At the DFT (LDA) level, monoclinic SiSn (space group Cm) (-0.5% biaxial strain in the (001) plane) shows an energy relative to the unstrained structure of 0.534 meV per atom and an average in-plane stress (tensile positive) of -0.624 GPa.
According to TM, cubic PbS2 (space group Fm-3m) has a density of states N(E) averaged over approximately E_F ± 0.2 eV of 1.506 states/eV per atom and a mean Fermi speed of 3.172 10⁵ m/s.
At the MS-B86bl level, tetragonal Au3Ge (space group I4/mcm) (at 9 GPa) shows a density of states N(E) averaged over approximately E_F ± 0.4 eV of 0.372 states/eV per atom.
At the DFT-PBEsol level, Ag3BrI2 (space group Imm2) shows a bulk modulus K of 35 GPa.